tetragonal La2SeF4 (space group P4_2/mnm) by DFT (r2SCAN) => volume per atom 16.7 A^3/atom